First-principles data

## LaHfPd₂Ga₂ (P-3m1)
hybrid DFT (HSE06) results
D(E) averaged from about 0.2 eV below to about 0.2 eV above EF: 0.618 states/eV per atom